When a Ga atom (bonded to 4 O; 3.72 Å from the defect) at an O vacancy (charge +2; the missing O was bonded to 3 In; nearest metals In at 2.2 Å, In at 2.3 Å, In at 2.4 Å, Zn at 2.8 Å and Ga at 3.4 Å) in a-InGaZnO<sub>4</sub> cooled at a rate of 3 × 10¹² K/s is calculated with LAK on r2SCAN geometries (remark: such values missed their lab check; a learned potential made the glass; includes a lasting rearrangement of the glass), the NQCC C_Q for Ga-71 is -22.4 MHz.